Simulation summary

Crystal; Symmetry; Theory; Remark; Result
Cs₂CoCl₄F₂; I4/mmm; hybrid DFT (HSE06); doubtful: the cell isn't fully relaxed; "maximum local spin moment 0.209 μ_B; energy of mixing ΔE_mix (reference states: Cs₂CoF₆ and Cs₂CoCl₆, both in space group Fm-3m) 34.06 meV per atom"
Mn₆SSe₂Te₃; Pm; DFT (r2SCAN); not the ground state; maximum local spin moment 4.567 μ_B